Computed values

formula & symmetry & method & average of the 6 shortest interatomic distances from the Pt site [Å] \\
\hline
PtTaS2Se2 & C2/m & r2SCAN+D3(BJ) & 2.500 \\